Calculated properties

## VNbB2 (Pm, No. 6)
r2SCAN-L results
remark: doubtful: it includes the strain energy of another functional's geometry
mixing energy relative to NbB and VB in the Cmcm structure: 48.41 meV/atom

## Sn3Ba, (0001) thin film, about 8 Å thick, with Ge for the outermost Sn
PBEsol results
mean distance to the closest neighbouring atom: 2.913 angstrom
distance between the outermost atomic planes: 5.157 angstrom
distance from a substituted site to the nearest host atom in the film: 2.939 angstrom

## YScRuAg (P4mm), (110) surface, 4.7 Å film
PBEsol results
vacuum work function: 3.47 eV

## Zn2CuY3 (P4/mmm, No. 123)
r2SCAN+D3(BJ)-ATM results
volume per atom: 21.7 Å³/atom

## Ba2Se3 (Cmc2_1, No. 36)
r2SCANh results
computed widest band gap in the vicinity of the Fermi level: 2.201 eV
computed HOMO-LUMO gap: 2.201 eV

## CsRbAuP (Ama2), (010) surface, 19.0 Å film
r2SCAN results
surface energy per unit area: 0.48 J m-2

## Mg4BaGe3 (P4/mmm, No. 123), neutral point defect V_Ge (8-fold site), 32-atom cell
r2SCAN results
average outward movement of the atoms coordinating the defect site: -0.040 angstrom
maximum host-atom displacement Δr_max: 0.040 angstrom

## laitakarite (Bi4Se3) (R-3m), P substituting for Bi (3-fold site), 1 in 16
rVV10 results
substitutional energy: 0.31 eV